Computed values

[LAK] U2Hf (P6/mmm): V/N = 21.4 Å³/atom
[PBEsol] Nb3WMo4 (P4/mmm): V/N = 16.1 Å³/atom
[PBEsol] NaGaCl3Br (Cm), uniaxial strain ε = -1.2% along [010] (remark: doubtful): m_h* (harmonic average over directions) = 1.935 m_0
[rSCAN] ReFeGe (P6_3/mmc), in the MnFeGe lattice: density of electronic states g(E) within roughly 0.2 eV on either side of the Fermi level = 0.795 states/eV per atom, spin polarization P close to the Fermi level = -45.08 %, maximum atom-resolved spin moment = 2.302 μB
[PBEsol] CdTa2O6 (P42/mnm): heat of formation = -2.54 eV atom⁻¹
[PET-MAD-S 1.6 (machine-learned potential)] Zr2Ti2MoC4 (Cm), -4.5% biaxial strain in the (001) plane: strain energy = 78.14 meV/atom, mean in-plane normal stress in the tension-positive convention = -24.44 GPa
[PBEsol] Na2LaInSe4 (P2/m): lowest Γ-point phonon frequency excluding acoustic modes (imaginary reported as negative) = 46.73 cm⁻¹
[HSE06] WTa3Te8 (P-6m2): density of electronic states g(E) within roughly 0.4 eV on either side of the Fermi level = 0.415 states/eV per atom